DFT results

Ag4Cl5Na (I4/mmm) (-0.75% uniaxial strain along [001]) was studied in PET-MAD-S 1.6+D3(BJ) (machine-learned potential), where its volume equals 21.0 Å³/atom.
AlB2N3 (Imm2) (-1.5% uniaxial strain along [010]) was studied in r2SCAN, where its volume equals 7.2 Å³/atom.
Al3Ga3InP4Sb3 (Cm) (+3% biaxial strain in the (001) plane) was studied in HSE06, where its computed band gap equals 0.91 eV.
Within OFR2, AlN2Sc (P3m1) (-1.5% uniaxial strain along [11-20]) is found to have an energy relative to the unstrained cell of 1.629 meV/atom and a uniaxial stress, positive in tension of -2.791 GPa.
Within PBEsol, Au6CdPd (I4/mmm) (at 2 GPa) is found to have a lowest optical phonon at the zone centre (negative if imaginary) of 57.42 cm⁻¹.
Al3Au2Sr (P6/mmm) was studied in SevenNet-l3i5 (machine-learned potential), where its elastic constant C44 equals 20.82 GPa, its Poisson's ratio (Hill average) equals 0.377, its longitudinal speed of sound in a polycrystal equals 3.577 km/s, its transverse speed of sound in a polycrystal equals 1.588 km/s and its elastic Debye temperature equals 194.2 K.
Within r2SCAN, AlBiIn4P4 (Imm2) is found to have a lowest optical phonon at the zone centre (negative if imaginary) of 23.96 cm⁻¹, a mean lattice thermal conductivity at 300 K of 5.859 W/(m K) and a mean lattice thermal conductivity at 300 K with a single isotope of each element of 5.868 W/(m K).
Within HSE06, hexagonal chromium disilicide (-3.6% uniaxial strain along [0001]) is found to have a computed band gap of 1.19 eV. When unstrained CrSi2 (C40 hexagonal, P6222) is measured, the band gap is 0.35 eV (indirect).